Calculated properties

SrTi3Ag5 (Cmcm, #63) by PET-MAD, harmonic, on a structure that the potential relaxed and DFT didn't → wavenumber of the lowest-lying q = 0 optical phonon computed with an ML potential (negative for an unstable mode) 15 cm^-1, MLIP highest zone-center phonon frequency without the non-analytical correction 301 cm^-1, lowest phonon frequency at cell-doubling wavevectors from a machine-learning potential (negative if imaginary) 6 cm^-1, imaginary soft-mode frequency from an ML potential (most negative value, 0 if none) 0 cm^-1, upper limit of the phonon spectrum predicted by an ML potential 301 cm^-1, average vibrational frequency calculated with a machine-learned force field 136 cm^-1
PaBN (Cmcm, #63), (0 1 0) surface plane by r2SCAN → vacuum work function 2.17 eV
SbAsS3 (Pnma, #62) by G0W0 with spin-orbit coupling → computed bandgap 1.91 eV; vs measured: SbAsS3 (amorphous): optical gap 1.87 eV (film, 298 K, indirect allowed Tauc fit, after 532 nm laser illumination, optical transmission)
LiCo2F6 (C2) by r2SCAN+U → crystallographic density D_x 3.96 g/cm3
La2Cu2O5 (P42/m, #84) by r2SCAN+U → largest atom-resolved magnetic moment 0.60 Bohr magnetons, magnetization 0.00 T, energy advantage of parallel spin alignment over the best alternative arrangement -22 meV per magnetic atom
Ni2FeSbO6 (R3, #146) by HSE06 → magnetic moment 0.50 μB per atom
In12P10S3 (Cc) by HSE06, with r2SCAN's spin-orbit correction → computed absorber band gap in the cell 1.53 eV
Cr4TcMn5H10 (P4/mmm, #123), double counting: fixed, bands: r2scan, kelvin: 600 by r2SCAN+DMFT at 600 K with a fixed double counting, paramagnetic → paramagnetic DMFT band gap 0.0 eV, DMFT long-time local moment along one axis in the paramagnetic state, maximum over sites 0.99 Bohr magnetons, largest unscreened (instantaneous) local moment along one axis within DMFT 2.27 Bohr magnetons
Ni2IrO5 (P-1, #2) by HSE06 → computed bandgap 0.75 eV
K4NbB3N6 (Im-3m) by HSE06 → computed bandgap 1.09 eV
In2Hf2(Se2)(P2Se6)Se4 (P-1, #2) by r2SCAN+rVV10 → formation enthalpy -0.71 eV/atom
KLi3ThO4 (P21/m, #11) by r2SCAN → computed lowest direct bandgap 3.49 eV
Mn2Fe2Co (R3m, #160), (10-17) surface plane by r2SCAN → E_surf 2.31 J/m²
As2TeSe2 (R-3m, #166), start: HSE06 by G0W0@HSE06 with spin-orbit coupling → energy margin of the topological classification (G0W0) 1.05 eV, E_inv (G0W0, negative for inverted bands) -1.05 eV, lasting inversion energy E_inv at the G_0W_0 level -1.05 eV
Cu4HgS3 (Amm2, #38) by HSEsol → V/N 17.0 Å^3/atom
Y4Rh7Ge6 (Im-3m, #229) by r2SCAN → crystallographic density D_x 8.60 g/cm3, formation energy with respect to competing phases -33 meV atom⁻¹, cohesive energy per atom 5.58 eV/atom, total density of states (TDOS) at E_F 0.51 per eV per atom
Nb2Mn4Si5 (Ibam, #72) by PBEsol → crystallographic density D_x 6.62 g/cm3, total density of states (TDOS) at E_F 0.65 per eV per atom
VCu2Zn (Pmma, #51) by r2SCAN → formation enthalpy -0.05 eV/atom
Mn2VTe5 (C2/m, #12) by r2SCAN+rVV10 → magnetic moment 1.15 μB per atom
Ta3W (Immm) by r2SCAN → crystallographic density D_x 17.30 g/cm3, formation energy with respect to competing phases -2 meV atom⁻¹, cohesive energy per atom 8.02 eV/atom, total density of states (TDOS) at E_F 0.86 per eV per atom
FeGa3N4 (P3m1) by r2SCAN, by a search for non-collinear orders → total magnetic moment allowing for noncollinear order 0.00 μB per formula unit
PtAu2ZrO5 (Pnma, #62) by r2SCAN → V/N 13.3 Å^3/atom
SrCdI4 (Cmcm, #63), (1 3 0) surface plane by r2SCAN (remark: perhaps lowered by a distortion) → E_surf 0.15 J/m²
ScTiN2 (R-3m) by r2SCAN, at 300 K with vibrations → r2SCAN volume at 300 K including vibrational effects 10.41 Å^3/atom
Ag3As2 (C2/m, #12) by r2SCAN+rVV10 → crystallographic density D_x 7.86 g/cm3, formation energy with respect to competing phases 144 meV atom⁻¹, cohesive energy per atom 2.98 eV/atom, total density of states (TDOS) at E_F 0.21 per eV per atom
InAlSn3N4 (P3m1, #156) by r2SCAN+rVV10 → crystallographic density D_x 5.21 g/cm3, formation energy with respect to competing phases 80 meV atom⁻¹, cohesive energy per atom 4.33 eV/atom, total density of states (TDOS) at E_F 0.19 per eV per atom
ReN2 (P21/c) by r2SCAN → crystallographic density D_x 13.25 g/cm3, formation energy with respect to competing phases 89 meV atom⁻¹, cohesive energy per atom 5.67 eV/atom
Ca3LaFe4Si4 (P4mm, #99) by r2SCAN → modulus of rigidity 40 GPa, elastic modulus 99 GPa
LiMnMoO4F (P-1, #2) by r2SCAN → K_0 43 GPa
Ca6HgO8 (Fm-3m, #225) by r2SCAN → K_0 102 GPa
ScS2 (Pnma, #62), start: r²SCAN by GW (G0W0@r2SCAN) → computed bandgap 2.78 eV
CrVF8 (P21, #4) by r2SCAN+U+rVV10 → magnetic moment 0.00 μB per atom